Simulation summary

Q: What does DFT-r2SCAN give for the (12-32) surface of Nb3BiNa12O16 (R3m) (remark: may be polar)?
A: The surface energy is 0.74 J/m^2.